Simulation summary

r2SCAN meta-GGA gives GaAlN₂ (space group No. 156) a thermal expansion coefficient along the a axis at 300 K of 3.5 ×10⁻⁶ K⁻¹, a linear thermal expansion coefficient αb at 300 K of 3.5 ×10⁻⁶ K⁻¹ and a coefficient of thermal expansion (CTE) in the c direction at 300 K of 3.2 ×10⁻⁶ K⁻¹.
r2SCAN meta-GGA gives MgIn₃ (space group No. 221) a ΔEf of -0.07 eV/atom.
r2SCAN + SOC predicts that electrons in the conduction band of YSeF (space group No. 11) has a peak thermoelectric power factor per relaxation time at 300 K of 13 ×10¹⁰ W/(m K² s), a peak thermoelectric power factor per relaxation time at 600 K of 24 ×10¹⁰ W/(m K² s) and a peak thermoelectric power factor per relaxation time at 900 K of 30 ×10¹⁰ W/(m K² s).
r2SCAN meta-GGA predicts that PtTiO₄ (space group No. 109) has a frequency of the highest polar LO mode of 779 1/cm.
r2SCAN+U predicts that ZnNi₉O₁₀ (space group No. 2) (T = 300 K) has a lattice thermal conductivity along the a axis within a single 100 nm grain of 12 W/mK, a κL ∥ b (within one 100 nm grain) of 11 W/mK and a phonon thermal conductivity in the c direction inside one 100 nm grain of 11 W/mK.
r2SCAN meta-GGA gives Sr₂LaCu₂GaO₇ (space group No. 46) an avg. on-site spring constant k of Sr of 112 N/m, an avg. on-site spring constant k of La of 189 N/m, an avg. on-site spring constant k of Cu of 206 N/m, an avg. on-site spring constant k of Ga of 356 N/m and an avg. on-site spring constant k of O of 155 N/m.
HSE06 hybrid DFT predicts that electrons in the conduction band of Ca₂Bi₂O₅ (space group No. 2) has a 600 K Seebeck coefficient when doped to 1e+18 carriers per cubic centimeter of -670 uV/K, a 600 K Seebeck coefficient when doped to 1e+19 carriers per cubic centimeter of -472 uV/K, a 600 K Seebeck coefficient when doped to 1e+20 carriers per cubic centimeter of -272 uV/K and a 600 K Seebeck coefficient when doped to 1e+21 carriers per cubic centimeter of -54 uV/K.
r2SCAN meta-GGA gives Hf₂TiN (space group No. 71) a resistivity ρa at T = 300 K of 17 micro-ohm cm, a 300 K resistivity in the b direction of 45 micro-ohm cm and an electrical resistivity along the c axis at 300 K of 39 micro-ohm cm.
HSE06 + SOC predicts that holes in Y₂AgAuO₄ (space group No. 187) has a peak thermoelectric power factor per relaxation time at 300 K of 45 ×10¹⁰ W/(m K² s), a peak thermoelectric power factor per relaxation time at 600 K of 59 ×10¹⁰ W/(m K² s) and a peak thermoelectric power factor per relaxation time at 900 K of 67 ×10¹⁰ W/(m K² s).
r2SCAN + SOC gives InO (space group No. 139) a σa/τ (undoped, 600 K) of 8.4e-05 ×10¹⁸ per Ω m s, a σa/τ (undoped, 900 K) of 0.0050 ×10¹⁸ per Ω m s, an undoped electrical conductivity over relaxation time along the c axis at 600 K of 0.00038 ×10¹⁸ per Ω m s and an undoped electrical conductivity over relaxation time along the c axis at 900 K of 0.021 ×10¹⁸ per Ω m s.
HSE06 + SOC predicts that electrons in the conduction band of wurtzite GaSb (space group No. 186) has a peak thermoelectric power factor per relaxation time at 300 K of 20 ×10¹⁰ W/(m K² s), a peak thermoelectric power factor per relaxation time at 600 K of 69 ×10¹⁰ W/(m K² s) and a peak thermoelectric power factor per relaxation time at 900 K of 130 ×10¹⁰ W/(m K² s).
r2SCAN+rVV10 and r2SCAN gives BaAgAuSiTe4 (space group C2) a directionally averaged high-frequency permittivity of 10.14.
HSE06 + SOC predicts that electrons in the conduction band of ZnV₂O₂F₈ (space group No. 2) (remark: The electrons are so heavy that they may hop rather than move in bands, which the calculation assumes) has a 300 K Seebeck coefficient when doped to 1e+18 carriers per cubic centimeter of -822 uV/K, a 300 K Seebeck coefficient when doped to 1e+19 carriers per cubic centimeter of -624 uV/K, a 300 K Seebeck coefficient when doped to 1e+20 carriers per cubic centimeter of -426 uV/K and a 300 K Seebeck coefficient when doped to 1e+21 carriers per cubic centimeter of -229 uV/K.
r2SCAN meta-GGA predicts that CaMg₂As₂ (space group No. 164) has a hole effective mass in the Fröhlich model of 0.43 m_e and an electron effective mass in the Fröhlich model of 0.56 m_e.
r2SCAN meta-GGA gives Cs(NH3)NH2 (space group Pnma) a r.m.s. amplitude of vibration of hydrogen parallel to the a axis at 298 K of 0.236 angstrom, an rms displacement of H along the b axis at 298 K of 0.276 angstrom and a u_rms,∥c(H, 298 K) of 0.236 angstrom.
r2SCAN meta-GGA gives LaDy₃S₆ (space group No. 11) a max. phonon frequency of 347 1/cm, a highest zone-center longitudinal optical phonon frequency of 347 1/cm, a DOS-weighted average phonon frequency ωav of 181 1/cm, a ΘD from the first moment of the phonon DOS of 348 K, a maximum phonon gap of 0 1/cm and a vibrational zero-point energy of 33.7 meV/atom.